Compound	System	Functional	Remark	Result
amorphous oxide of In and Zn in the atomic ratio 1:3	O atom (of a hydroxyl; neighbours Zn at 1.97 Å (which has 5 O), In at 2.10 Å (6 O); H at 1.011 Å; 1.01 Å from the defect) at interstitial H (charge +1; as a hydroxyl; nearest metals Zn at 2.3 Å, In at 2.5 Å, Zn at 2.7 Å, Zn at 2.7 Å and Zn at 2.8 Å), 1 eV broadening, energy scale calibrated to ZnO's measured peak	LAK with a full core hole on r2SCAN geometries	such values missed their lab check; a learned potential made the glass; includes a lasting rearrangement of the glass	onset of the O K-edge absorption (where the cross-section reaches 0.25 Mb) 533.10 eV; centroid of the O K-edge absorption (over 528 to 548 eV) 539.56 eV; peak energy of the O K-edge absorption (the only peak) 539.3 eV
amorphous InGaZnO4 of low density (4.75 g/cm³)	O atom (neighbours Zn at 1.84 Å (which has 4 O), In at 2.04 Å (5 O), In at 2.05 Å (5 O)), defect-free, quenched sample 1, 1 eV broadening, energy scale calibrated to ZnO's measured peak	LAK with a full core hole on r2SCAN geometries	such values missed their lab check; a learned potential made the glass	onset of the O K-edge absorption (where the cross-section reaches 0.25 Mb) 531.27 eV; centroid of the O K-edge absorption (over 528 to 548 eV) 538.68 eV; peak energy of the O K-edge absorption (1st of 4 peaks) 532.8 eV; peak energy of the O K-edge absorption (2nd of 4 peaks) 535.0 eV; peak energy of the O K-edge absorption (3rd of 4 peaks) 540.0 eV; peak energy of the O K-edge absorption (4th of 4 peaks) 545.4 eV
amorphous-phase Ga<sub>2</sub>O<sub>3</sub>	O atom (neighbours Ga at 1.86 Å (which has 4 O), Ga at 1.89 Å (5 O), Ga at 2.09 Å (5 O)), defect-free, quenched sample 3, 1 eV broadening, energy scale calibrated to ZnO's measured peak	LAK with a full core hole on r2SCAN geometries	such values missed their lab check; a learned potential made the glass	onset of the O K-edge absorption (where the cross-section reaches 0.25 Mb) 532.50 eV; centroid of the O K-edge absorption (over 528 to 548 eV) 538.53 eV; peak energy of the O K-edge absorption (1st of 2 peaks) 534.2 eV; peak energy of the O K-edge absorption (2nd of 2 peaks) 537.8 eV
amorphous In-Ga oxide (In:Ga = 1:1)	O atom (neighbours Ga at 1.87 Å (which has 4 O), Ga at 1.89 Å (5 O), In at 2.02 Å (5 O)), defect-free, quenched sample 3, 1 eV broadening, energy scale calibrated to ZnO's measured peak	r2SCAN with a full core hole	such values missed their lab check; a learned potential made the glass	onset of the O K-edge absorption (where the cross-section reaches 0.25 Mb) 532.12 eV; centroid of the O K-edge absorption (over 528 to 548 eV) 538.85 eV; peak energy of the O K-edge absorption (1st of 3 peaks) 534.5 eV; peak energy of the O K-edge absorption (2nd of 3 peaks) 537.0 eV; peak energy of the O K-edge absorption (3rd of 3 peaks) 539.9 eV
a-InGaZnO (In:Ga:Zn = 1:1:2)	O atom (neighbours Ga at 1.86 Å (which has 4 O), Zn at 2.09 Å (3 O), In at 2.12 Å (6 O), Zn at 2.13 Å (4 O); 3.5 Å from the defect) at an O vacancy (charge 0; the missing O was bonded to 3 In and 1 Zn; nearest metals In at 1.8 Å, Zn at 1.8 Å, In at 2.2 Å, In at 2.9 Å and Zn at 3.7 Å), 1 eV broadening, energy scale calibrated to ZnO's measured peak	LAK with a full core hole on r2SCAN geometries	such values missed their lab check; a learned potential made the glass	onset of the O K-edge absorption (where the cross-section reaches 0.25 Mb) 532.60 eV; centroid of the O K-edge absorption (over 528 to 548 eV) 538.32 eV; peak energy of the O K-edge absorption (1st of 2 peaks) 534.4 eV; peak energy of the O K-edge absorption (2nd of 2 peaks) 536.1 eV
a-InGaZnO (In:Ga:Zn = 2:1:2)	O atom (neighbours In at 2.08 Å (which has 5 O), In at 2.11 Å (5 O), In at 2.11 Å (6 O)), defect-free, quenched sample 2, 1 eV broadening, energy scale calibrated to ZnO's measured peak	LAK with a full core hole on r2SCAN geometries	such values missed their lab check; a learned potential made the glass	onset of the O K-edge absorption (where the cross-section reaches 0.25 Mb) 531.18 eV; centroid of the O K-edge absorption (over 528 to 548 eV) 538.23 eV; peak energy of the O K-edge absorption (1st of 3 peaks) 533.2 eV; peak energy of the O K-edge absorption (2nd of 3 peaks) 537.3 eV; peak energy of the O K-edge absorption (3rd of 3 peaks) 539.8 eV
a-InGaZnO (In:Ga:Zn = 2:1:1)	O atom (neighbours Ga at 1.84 Å (which has 4 O), In at 2.10 Å (5 O), In at 2.17 Å (5 O)), defect-free, quenched sample 1, 1 eV broadening, energy scale calibrated to ZnO's measured peak	r2SCAN with a full core hole	such values missed their lab check; a learned potential made the glass	onset of the O K-edge absorption (where the cross-section reaches 0.25 Mb) 531.93 eV; centroid of the O K-edge absorption (over 528 to 548 eV) 538.35 eV; peak energy of the O K-edge absorption (1st of 2 peaks) 533.7 eV; peak energy of the O K-edge absorption (2nd of 2 peaks) 539.7 eV
amorphous In-Ga-Zn oxide (In:Ga:Zn = 10:1:1)	O atom (neighbours In at 2.08 Å (which has 6 O), In at 2.18 Å (6 O), In at 2.26 Å (6 O), In at 2.63 Å (5 O); 2.6 Å from the defect) at an O vacancy (charge 0; the missing O was bonded to 2 In and 1 Zn; nearest metals In at 1.7 Å, In at 1.9 Å, Zn at 2.1 Å, In at 3.4 Å and In at 3.5 Å), 1 eV broadening, energy scale calibrated to ZnO's measured peak	r2SCAN with half a core hole	such values missed their lab check; a learned potential made the glass; it may ionize in a larger cell	onset of the O K-edge absorption (where the cross-section reaches 0.25 Mb) 530.97 eV; centroid of the O K-edge absorption (over 528 to 548 eV) 538.16 eV; peak energy of the O K-edge absorption (1st of 3 peaks) 533.4 eV; peak energy of the O K-edge absorption (2nd of 3 peaks) 538.8 eV; peak energy of the O K-edge absorption (3rd of 3 peaks) 547.2 eV
amorphous oxide of In and Ga in the atomic ratio 3:1	O atom (neighbours Ga at 1.84 Å (which has 4 O), In at 2.11 Å (5 O), In at 2.21 Å (6 O); 2.57 Å from the defect) at an O vacancy (charge 0; the missing O was bonded to 2 In and 2 Ga; nearest metals Ga at 1.8 Å, In at 1.9 Å, Ga at 2.2 Å, In at 2.7 Å and Ga at 3.3 Å), 1 eV broadening, energy scale calibrated to ZnO's measured peak	r2SCAN with a full core hole	such values missed their lab check; a learned potential made the glass; it may ionize in a larger cell	onset of the O K-edge absorption (where the cross-section reaches 0.25 Mb) 531.69 eV; centroid of the O K-edge absorption (over 528 to 548 eV) 538.50 eV; peak energy of the O K-edge absorption (1st of 3 peaks) 533.2 eV; peak energy of the O K-edge absorption (2nd of 3 peaks) 537.8 eV; peak energy of the O K-edge absorption (3rd of 3 peaks) 542.3 eV
a-InGaZnO (In:Ga:Zn = 4:2:3)	O atom (neighbours Zn at 2.01 Å (which has 4 O), In at 2.12 Å (5 O), In at 2.21 Å (6 O), In at 2.33 Å (6 O)), defect-free, quenched sample 1, 1 eV broadening, energy scale calibrated to ZnO's measured peak	r2SCAN with half a core hole	such values missed their lab check; a learned potential made the glass	onset of the O K-edge absorption (where the cross-section reaches 0.25 Mb) 531.51 eV; centroid of the O K-edge absorption (over 528 to 548 eV) 538.24 eV; peak energy of the O K-edge absorption (1st of 2 peaks) 533.4 eV; peak energy of the O K-edge absorption (2nd of 2 peaks) 536.3 eV
a-InGaZnO (In:Ga:Zn = 1:1:4)	O atom (neighbours Ga at 1.83 Å (which has 4 O), Zn at 2.00 Å (4 O), Ga at 2.07 Å (5 O), Zn at 2.07 Å (5 O)), defect-free, quenched sample 2, rearranged to a lower form, 1 eV broadening, energy scale calibrated to ZnO's measured peak	r2SCAN with half a core hole	such values missed their lab check; a learned potential made the glass	onset of the O K-edge absorption (where the cross-section reaches 0.25 Mb) 532.66 eV; centroid of the O K-edge absorption (over 528 to 548 eV) 539.26 eV; peak energy of the O K-edge absorption (1st of 3 peaks) 534.9 eV; peak energy of the O K-edge absorption (2nd of 3 peaks) 540.8 eV; peak energy of the O K-edge absorption (3rd of 3 peaks) 544.7 eV
a-InGaZnO (In:Ga:Zn = 3:1:2)	O atom (neighbours Ga at 1.81 Å (which has 4 O), Zn at 1.90 Å (5 O), In at 2.23 Å (6 O); 3.4 Å from the defect) at an O vacancy (charge 0; the missing O was bonded to 2 In and 1 Ga; nearest metals In at 1.7 Å, In at 2.3 Å, Ga at 2.4 Å, Ga at 3.1 Å and Zn at 3.5 Å), 1 eV broadening, energy scale calibrated to ZnO's measured peak	r2SCAN with a full core hole	such values missed their lab check; a learned potential made the glass; it may ionize in a larger cell	onset of the O K-edge absorption (where the cross-section reaches 0.25 Mb) 531.88 eV; centroid of the O K-edge absorption (over 528 to 548 eV) 538.81 eV; peak energy of the O K-edge absorption (1st of 3 peaks) 535.1 eV; peak energy of the O K-edge absorption (2nd of 3 peaks) 538.4 eV; peak energy of the O K-edge absorption (3rd of 3 peaks) 546.6 eV
a-InGaZnO (In:Ga:Zn = 5:1:3)	O atom (of a hydroxyl; neighbours In at 2.18 Å (which has 6 O), In at 2.20 Å (5 O), Zn at 2.33 Å (5 O); H at 0.983 Å; 0.98 Å from the defect) at interstitial H (charge +1; as a hydroxyl; nearest metals In at 2.5 Å, In at 2.7 Å, Zn at 2.8 Å, In at 2.9 Å and In at 3.0 Å), 1 eV broadening, energy scale calibrated to ZnO's measured peak	r2SCAN with a full core hole	such values missed their lab check; a learned potential made the glass	onset of the O K-edge absorption (where the cross-section reaches 0.25 Mb) 533.25 eV; centroid of the O K-edge absorption (over 528 to 548 eV) 539.12 eV; peak energy of the O K-edge absorption (1st of 3 peaks) 535.6 eV; peak energy of the O K-edge absorption (2nd of 3 peaks) 537.0 eV; peak energy of the O K-edge absorption (3rd of 3 peaks) 540.0 eV
a-InGaZnO (In:Ga:Zn = 5:1:6)	O atom (of a hydroxyl; neighbours In at 2.10 Å (which has 4 O), In at 2.26 Å (6 O); H at 0.979 Å; 0.98 Å from the defect) at interstitial H (charge +1; as a hydroxyl; nearest metals Zn at 2.5 Å, Zn at 2.6 Å, In at 2.6 Å, In at 2.6 Å and In at 2.8 Å), 1 eV broadening, energy scale calibrated to ZnO's measured peak	r2SCAN with half a core hole	such values missed their lab check; a learned potential made the glass	onset of the O K-edge absorption (where the cross-section reaches 0.25 Mb) 532.72 eV; centroid of the O K-edge absorption (over 528 to 548 eV) 539.63 eV; peak energy of the O K-edge absorption (1st of 3 peaks) 534.1 eV; peak energy of the O K-edge absorption (2nd of 3 peaks) 538.9 eV; peak energy of the O K-edge absorption (3rd of 3 peaks) 542.7 eV
a-InGaZnO (In:Ga:Zn = 3:1:1)	O atom (neighbours Ga at 1.83 Å (which has 4 O), Ga at 1.89 Å (5 O), Zn at 1.97 Å (5 O)), defect-free, quenched sample 4, 1 eV broadening, energy scale calibrated to ZnO's measured peak	r2SCAN with a full core hole	such values missed their lab check; a learned potential made the glass	onset of the O K-edge absorption (where the cross-section reaches 0.25 Mb) 532.84 eV; centroid of the O K-edge absorption (over 528 to 548 eV) 538.66 eV; peak energy of the O K-edge absorption (1st of 2 peaks) 535.9 eV; peak energy of the O K-edge absorption (2nd of 2 peaks) 537.6 eV
amorphous In-Zn oxide (In:Zn = 1:1)	random O atom, defect-free	r2SCAN with a full core hole	such values missed their lab check; a learned potential made the glass	onset of the O K-edge absorption (where the cross-section reaches 0.25 Mb, with 1 eV broadening, calibrated to ZnO's measured peak, mean over the 4 sites where it's bonded to 4 In) 531.35 eV; onset of the O K-edge absorption (where the cross-section reaches 0.25 Mb, with 1 eV broadening, calibrated to ZnO's measured peak, mean over the 4 sites where it's bonded to 1 In and 3 Zn) 532.03 eV; centroid of the O K-edge absorption (over 528 to 548 eV, with 1 eV broadening, calibrated to ZnO's measured peak, mean over 32 sites) 538.29 eV; centroid of the O K-edge absorption (over 528 to 548 eV, with 1 eV broadening, calibrated to ZnO's measured peak, lowest of 32 sites) 537.48 eV; centroid of the O K-edge absorption (over 528 to 548 eV, with 1 eV broadening, calibrated to ZnO's measured peak, highest of 32 sites) 538.70 eV; scatter (1σ) of the centroid of the O K-edge absorption (over 32 sites) 0.28 eV
a-InGaZnO (In:Ga:Zn = 2:2:1)	mean spectrum of 8 random O atoms, defect-free, quenched sample 2, 1 eV broadening, energy scale calibrated to ZnO's measured peak	r2SCAN with a full core hole	such values missed their lab check; a learned potential made the glass	onset of the O K-edge absorption (where the cross-section reaches 0.25 Mb) 531.74 eV; centroid of the O K-edge absorption (over 528 to 548 eV) 538.35 eV; peak energy of the O K-edge absorption (1st of 2 peaks) 533.9 eV; peak energy of the O K-edge absorption (2nd of 2 peaks) 535.7 eV
a-InGaZnO (In:Ga:Zn = 1:3:6)	O atom (neighbours Zn at 1.95 Å (which has 4 O), Zn at 1.97 Å (4 O), In at 2.03 Å (6 O)), defect-free, quenched sample 4, 1 eV broadening, energy scale calibrated to ZnO's measured peak	r2SCAN with half a core hole	such values missed their lab check; a learned potential made the glass	onset of the O K-edge absorption (where the cross-section reaches 0.25 Mb) 530.88 eV; centroid of the O K-edge absorption (over 528 to 548 eV) 539.03 eV; peak energy of the O K-edge absorption (1st of 4 peaks) 534.3 eV; peak energy of the O K-edge absorption (2nd of 4 peaks) 538.3 eV; peak energy of the O K-edge absorption (3rd of 4 peaks) 541.3 eV; peak energy of the O K-edge absorption (4th of 4 peaks) 547.0 eV
a-InGaZnO (In:Ga:Zn = 4:1:1)	O atom (neighbours Zn at 1.94 Å (which has 5 O), In at 2.04 Å (6 O), In at 2.05 Å (5 O); 3.16 Å from the defect) at an O vacancy (charge 0; the missing O was bonded to 3 In and 1 Zn; nearest metals In at 1.9 Å, In at 2.0 Å, In at 2.4 Å, Zn at 2.7 Å and Ga at 3.6 Å), 1 eV broadening, energy scale calibrated to ZnO's measured peak	r2SCAN with a full core hole	such values missed their lab check; a learned potential made the glass; it may ionize in a larger cell	onset of the O K-edge absorption (where the cross-section reaches 0.25 Mb) 531.33 eV; centroid of the O K-edge absorption (over 528 to 548 eV) 538.62 eV; peak energy of the O K-edge absorption (1st of 4 peaks) 533.3 eV; peak energy of the O K-edge absorption (2nd of 4 peaks) 536.4 eV; peak energy of the O K-edge absorption (3rd of 4 peaks) 539.3 eV; peak energy of the O K-edge absorption (4th of 4 peaks) 543.2 eV
a-InGaZnO (In:Ga:Zn = 1:3:2)	O atom (neighbours Ga at 1.86 Å (which has 4 O), Ga at 1.87 Å (4 O), Zn at 2.16 Å (4 O), Zn at 2.33 Å (4 O)), defect-free, quenched sample 2, rearranged to a lower form, 1 eV broadening, energy scale calibrated to ZnO's measured peak	r2SCAN with half a core hole	such values missed their lab check; a learned potential made the glass	onset of the O K-edge absorption (where the cross-section reaches 0.25 Mb) 532.84 eV; centroid of the O K-edge absorption (over 528 to 548 eV) 538.94 eV; peak energy of the O K-edge absorption (1st of 3 peaks) 535.0 eV; peak energy of the O K-edge absorption (2nd of 3 peaks) 537.3 eV; peak energy of the O K-edge absorption (3rd of 3 peaks) 545.4 eV
amorphous In2O3	O atom (neighbours In at 2.03 Å (which has 6 O), In at 2.06 Å (5 O), In at 2.11 Å (6 O)), defect-free, quenched sample 3, 1 eV broadening, energy scale calibrated to ZnO's measured peak	LAK with a full core hole on r2SCAN geometries	such values missed their lab check; a learned potential made the glass	onset of the O K-edge absorption (where the cross-section reaches 0.25 Mb) 531.13 eV; centroid of the O K-edge absorption (over 528 to 548 eV) 538.26 eV; peak energy of the O K-edge absorption (1st of 3 peaks) 534.7 eV; peak energy of the O K-edge absorption (2nd of 3 peaks) 538.9 eV; peak energy of the O K-edge absorption (3rd of 3 peaks) 541.3 eV